{"compound": "Mn2Fe5PtB4", "space_group": "Pm", "method": "LDA", "mean distance d_avg of the 15 nearest atoms from the Pt site [Å]": 2.515}